Simulation summary

Ca2Pt2Li (Immm); r²SCAN+SOC; formation energy from the elements: -0.85 eV/atom
rhombohedral AsLaO3 (R3m); r2SCAN meta-GGA; formation energy from the elements: -2.53 eV/atom
monoclinic Ag2Co2CuRh (C2/m); DFT (PBEsol) (remark: without LO-TO splitting); highest-frequency Γ mode without LO–TO splitting: 262 cm^-1
monoclinic Al4Cu2MoNb (C2); DFT-LDA; DOS near EF (about ±0.4 eV): 0.620 states/eV per atom
trigonal ordered SnS0.5Se1.25Te0.25 (P3m1); r2SCAN meta-GGA (remark: doubtful: it includes the strain energy of another functional's geometry); formation energy from the elements: -0.37 eV/atom
trigonal AlAs3In3N (P3m1), (0001) plane strained biaxially by -1.2%; PET-OMat-S (machine-learned potential); energy difference ΔE with respect to the unstrained lattice: 2.618 meV per atom; direction-averaged in-plane stress σip (positive for tension): -1.435 GPa
MoIrCo5Al (Amm2), -1.5% biaxial strain in the (100) plane; GAM; calculated band gap Eg: 0.00 eV
cubic RuZn7 (Fm-3m), uniaxial [001] strain of -1%; DFT (PBEsol) (remark: doubtful); energy difference ΔE with respect to the unstrained lattice: 0.610 meV per atom
monoclinic ordered KBr0.8I0.2 (C2/m), fixed Tl5Br4I cell; SCAN; calculated band gap Eg: 4.43 eV
rhombohedral AsB4Ga3N6 (R3m), fixed Al3B4N6As cell; r2SCAN meta-GGA; mean nearest-neighbour distance: 1.652 Å; average distance from the Ga site to its first coordination shell: 1.869 Å
monoclinic Sb4Sr (P2_1/c); PET-MAD-S 1.6 (machine-learned potential); formation energy from the elements: -0.39 eV/atom
rhombohedral ClF6K (R-3m), (11-20) plane strained biaxially by +1.6%; BLYP+D3 (remark: doubtful); orientationally averaged effective hole mass (harmonic average): 4.059 m_e
orthorhombic As2CdSn (Ama2), (001) plane strained biaxially by +0.75%; r2SCAN meta-GGA; V/N: 28.7 Å³/atom
cubic AuGeSb (F-43m); r2SCAN meta-GGA; formation energy from the elements: 0.15 eV/atom
NiAg2CuO4 (P2/m), +1% biaxial strain in the (001) plane; DFT (PBEsol) (remark: doubtful); energy difference ΔE with respect to the unstrained lattice: 1.346 meV per atom; direction-averaged in-plane stress σip (positive for tension): 2.227 GPa
Li3VSSe3 (R3m); r2SCAN meta-GGA; bulk modulus: 11 GPa